First-principles data

Crystal, Case, Theory, Remark, Result
OH-terminated amorphous SiO2 (4.1 OH nm⁻²), "bis(cyclopentadienyl)dihydridomolybdenum adsorbed, surface cell area 1.45 nm²", transition-state theory on HSE06-D3(BJ)//r²SCAN+rVV10, not checked against measurements; one patch of a glass that a learned potential made; the slab has a lower form, Arrhenius activation energy of molecular desorption at 250 °C 1.24 eV; log10 of the first-order rate constant for molecular desorption in s⁻¹ at 150 °C 2.5; log10 of the first-order rate constant for molecular desorption in s⁻¹ at 250 °C 5.4; log10 of the first-order rate constant for molecular desorption in s⁻¹ at 350 °C 7.3; log10 of the first-order rate constant for molecular desorption in s⁻¹ at 450 °C 8.6
non-crystalline Si3N4 with 4.3 surface NH2 and 4.3 surface NH per square nanometer, "tetrakis(dimethylamido)molybdenum adsorbed on a full inhibitor layer of acetylacetone (enol) (bound by Hacac + NH2* → C5H7O2* + NH3; 3.4 per nm²), surface cell area 1.16 nm²", transition-state theory on r²SCAN+rVV10, not checked against measurements; one patch of a glass that a learned potential made; the slab has a lower form; with estimated vibrations, Arrhenius activation energy of molecular desorption at 250 °C 0.91 eV; log10(A_des / s⁻¹) for molecular desorption at 250 °C 19.8; log10 of the first-order rate constant for molecular desorption in s⁻¹ at 150 °C 8.9; log10 of the first-order rate constant for molecular desorption in s⁻¹ at 250 °C 11.0; log10 of the first-order rate constant for molecular desorption in s⁻¹ at 350 °C 12.4
OH-terminated amorphous HfO2 (6.7 OH nm⁻²), "tetrakis(tert-butoxo)hafnium adsorbed on a full inhibitor layer of ethanol (bound by EtOH + OH* → C2H5O* + H2O; 5.9 per nm²), surface cell area 1.19 nm²", transition-state theory on ωB97M-V//r²SCAN+rVV10, not checked against measurements; crowded by its periodic images; one patch of a glass that a learned potential made; with estimated vibrations, Arrhenius activation energy of molecular desorption at 250 °C 1.03 eV; log10 of the first-order rate constant for molecular desorption in s⁻¹ at 150 °C 8.6; log10 of the first-order rate constant for molecular desorption in s⁻¹ at 250 °C 10.9; log10 of the first-order rate constant for molecular desorption in s⁻¹ at 350 °C 12.5
clean W(110), "HfCl4 adsorbed on a full inhibitor layer of p-toluidine (bound by toluidine → C7H8N* + ½ H2; 2.0 per nm²), surface cell area 1.48 nm²", transition-state theory on r²SCAN+rVV10, not checked against measurements; with estimated vibrations, Arrhenius activation energy of molecular desorption at 250 °C 1.34 eV; log10(A_des / s⁻¹) for molecular desorption at 250 °C 18.3; log10 of the first-order rate constant for molecular desorption in s⁻¹ at 150 °C 2.4; log10 of the first-order rate constant for molecular desorption in s⁻¹ at 250 °C 5.4; log10 of the first-order rate constant for molecular desorption in s⁻¹ at 350 °C 7.5
OH-terminated amorphous Al2O3 (7.2 OH nm⁻²), "Mo(CO)6 adsorbed on a full inhibitor layer of (dimethylamino)dimethyl(octyl)silane (bound by SiMe2(nOct)(NMe2) + H* → SiC10H23* + C2H7N; 2.7 per nm²), surface cell area 1.11 nm²", transition-state theory on r²SCAN+rVV10, not checked against measurements; one patch of a glass that a learned potential made; the slab has a lower form; with estimated vibrations, Arrhenius activation energy of molecular desorption at 250 °C 0.60 eV; log10(A_des / s⁻¹) for molecular desorption at 250 °C 16.4; log10 of the first-order rate constant for molecular desorption in s⁻¹ at 150 °C 9.2; log10 of the first-order rate constant for molecular desorption in s⁻¹ at 250 °C 10.6; log10 of the first-order rate constant for molecular desorption in s⁻¹ at 350 °C 11.5
clean Ru(0001), "(cyclopentadienyl)tris(dimethylamido)hafnium adsorbed on a full inhibitor layer of trimethylamine (bound by NMe3 → C3H8N* + ½ H2; 3.2 per nm²), surface cell area 1.57 nm²", transition-state theory on optB88-vdW//r²SCAN+rVV10, not checked against measurements; with estimated vibrations, Arrhenius activation energy of molecular desorption at 250 °C 0.87 eV; log10 of the first-order rate constant for molecular desorption in s⁻¹ at 150 °C 8.7; log10 of the first-order rate constant for molecular desorption in s⁻¹ at 250 °C 10.7; log10 of the first-order rate constant for molecular desorption in s⁻¹ at 350 °C 12.0
clean (100)-oriented TiN surface, "(cyclopentadienyl)trimethoxohafnium adsorbed, surface cell area 1.16 nm²", transition-state theory on optB88-vdW//r²SCAN+rVV10, not checked against measurements; crowded by its periodic images, Arrhenius activation energy of molecular desorption at 250 °C 3.08 eV; log10 of the first-order rate constant for molecular desorption in s⁻¹ at 150 °C -13.8; log10 of the first-order rate constant for molecular desorption in s⁻¹ at 250 °C -6.8; log10 of the first-order rate constant for molecular desorption in s⁻¹ at 350 °C -2.0; log10 of the first-order rate constant for molecular desorption in s⁻¹ at 450 °C 1.4
bare Mo(110), "MoCl5 adsorbed on a full inhibitor layer of butyl(dimethylamino)dimethylsilane (bound by SiMe2(nBu)(NMe2) → SiC8H20N* + ½ H2; 2.0 per nm²), less one molecule per cell,, 1.54 nm² cell", transition-state theory on optB88-vdW//r²SCAN+rVV10, not checked against measurements; with estimated vibrations, Arrhenius activation energy of molecular desorption at 400 °C 6.08 eV; log10 of the first-order rate constant for molecular desorption in s⁻¹ at 250 °C -40.6; log10 of the first-order rate constant for molecular desorption in s⁻¹ at 400 °C -27.5; log10 of the first-order rate constant for molecular desorption in s⁻¹ at 550 °C -19.2
clean Cu(111), "isopropoxodimethylaluminium adsorbed on a full inhibitor layer of acetic acid (bound by AcOH → C2H3O2* + ½ H2; 6.7 per nm²), less one molecule per cell,, surface cell area 1.48 nm²", transition-state theory on optB88-vdW//r²SCAN+rVV10, not checked against measurements; with estimated vibrations, Arrhenius activation energy of molecular desorption at 250 °C 1.22 eV; log10 of the first-order rate constant for molecular desorption in s⁻¹ at 150 °C 4.3; log10 of the first-order rate constant for molecular desorption in s⁻¹ at 250 °C 7.1; log10 of the first-order rate constant for molecular desorption in s⁻¹ at 350 °C 9.0
clean Co(0001), "MoCl5 adsorbed on a full inhibitor layer of 3-hexyne (bound by hexyne → C6H9* + ½ H2; 3.4 per nm²), less one molecule per cell,, surface cell area 1.47 nm²", transition-state theory on r²SCAN+rVV10, not checked against measurements; with estimated vibrations, Arrhenius activation energy of molecular desorption at 400 °C 3.11 eV; log10(A_des / s⁻¹) for molecular desorption at 400 °C 17.9; log10 of the first-order rate constant for molecular desorption in s⁻¹ at 250 °C -12.1; log10 of the first-order rate constant for molecular desorption in s⁻¹ at 400 °C -5.3; log10 of the first-order rate constant for molecular desorption in s⁻¹ at 550 °C -1.1